| formula | symmetry | theory | result |
|---|---|---|---|
| monoclinic TeSO₄ | C2/c, no. 15 | r2SCAN+rVV10 | average Te Bader charge 2.42 e; average S Bader charge 2.48 e; average O Bader charge -1.23 e |
| monoclinic Sr₅PbTe₆ | C2/m, no. 12 | r2SCAN with spin–orbit coupling | magnitude of the valence-band spin splitting 0.00 meV; valence-band spin-splitting strength αv 0.00 eV Å; conduction-band spin splitting 0.00 meV; spin-splitting coefficient α for conduction electrons 0.00 eV Å |